[B3LYP-D4/C-PCM] first transition state in the aqueous oxidation of the Si-Ge bond of Si(OH)2F-GeH3 (a cluster model of SiGe) by peracetic acid, 3 further explicit waters, etchant at 1 mol/L, multistep oxidation; at this point: Si-O forms and H transfer: Si–Ge_LG distance (LG: leaving group) = 2.385 Å, imaginary frequency magnitude = 195 cm-1, length of the forming Si–O bond = 2.283 Å, angle between the incoming and leaving groups at the reaction center = 85 deg
[B3LYP-D4/C-PCM] third TS in the Si-Ge bond-breaking reaction between OH⁻(aq) and the SiGe model cluster SiH2(GeH3)-GeH3, 2 further explicit waters, etchant at 1 mol/L, associative path; at this point: H transfer: Si–Ge_LG distance (LG: leaving group) = 4.103 Å, imaginary frequency magnitude = 1306 cm-1
[B3LYP-D4/C-PCM] intermediate IM2 in the Si-Ge bond-breaking reaction of OH⁻(aq) with the SiGe model cluster SiH2(GeH3)-GeH3, 4 further explicit waters, etchant at 1 mol/L, associative path; at this point: with the bond broken and a new group on the center: Si–Ge_LG distance (LG: leaving group) = 4.239 Å, length of the new Si-O bond = 1.664 Å, ∠(new ligand–central atom–leaving group) = 45 deg
[B3LYP-D4/C-PCM] the first transition state in the aqueous cleavage of the Si-Ge bond of SiH2(GeH3)-GeH3 (a cluster model of SiGe) by HF, 2 further explicit waters, etchant at 1 mol/L, associative path; at this point: Si-F forms and 2 H transfers: Si–Ge_LG distance (LG: leaving group) = 2.593 Å, imaginary frequency magnitude = 79 cm-1, length of the forming Si–F bond = 1.775 Å, angle between the incoming and leaving groups at the reaction center = 171 deg
[B3LYP-D4/C-PCM] TS1 structure on the aqueous-phase pathway for Si–Ge scission of Si(GeH3)(OH)2-GeH3 (a molecular model of SiGe) by the HF2⁻ anion, 4 further explicit waters, etchant at 1 mol/L, associative path; at this point: Si-F forms: Si–Ge_LG distance (LG: leaving group) = 2.397 Å, imaginary frequency magnitude = 126 cm-1, length of the forming Si–F bond = 2.118 Å, angle between the incoming and leaving groups at the reaction center = 81 deg
[B3LYP-D4/C-PCM] first transition state in the aqueous oxidation of the Si-Ge bond of Si(GeH3)(SiH3)(OH)-GeH3 (a cluster model of SiGe) by H2O2, 3 further explicit waters, etchant at 1 mol/L, multistep oxidation; at this point: Si-O forms and H transfer: Si–Ge_LG distance (LG: leaving group) = 2.504 Å, imaginary frequency magnitude = 430 cm-1, length of the forming Si–O bond = 2.012 Å, angle between the incoming and leaving groups at the reaction center = 174 deg
[B3LYP-D4/C-PCM] second transition state in the aqueous oxidation of the Si-Ge bond of Si(OH)-Ge at a corner of a ten-atom cage cut from silicon and capped with H, as on a (111) face, with Si elsewhere (a cluster model of SiGe) by peracetic acid, 3 further explicit waters, etchant at 1 mol/L, multistep oxidation; at this point: Ge-O forms, Si-Ge breaks and O-O breaks: Si–Ge_LG distance (LG: leaving group) = 2.493 Å, imaginary frequency magnitude = 352 cm-1
[B3LYP-D4/C-PCM] transition state 3 for the F⁻-mediated scission of the Si–Ge bond in Si(OH)2F–GeH3 (model cluster for SiGe) in water, 3 further explicit waters, etchant at 1 mol/L, associative path; at this point: H transfer: Si–Ge_LG distance (LG: leaving group) = 4.119 Å, imaginary frequency magnitude = 1140 cm-1
[B3LYP-D4/C-PCM] intermediate formed when H2O2 oxidizes the Si-Ge bond of the SiGe model cluster Si(GeH3)(OH)2-GeH3 in water, 6 further explicit waters, etchant at 1 mol/L, multistep oxidation; at this point: adduct: Si–Ge_LG distance (LG: leaving group) = 2.432 Å
[B3LYP-D4/C-PCM] first transition state in the aqueous cleavage of the Si-Ge bond of SiH3-GeH3 (a cluster model of SiGe) by F⁻ with NH4⁺, 3 further explicit waters, etchant at 1 mol/L, its parts already together, associative path; at this point: Si-F forms: Si–Ge_LG distance (LG: leaving group) = 2.426 Å, imaginary frequency magnitude = 112 cm-1, length of the forming Si–F bond = 2.377 Å, angle between the incoming and leaving groups at the reaction center = 178 deg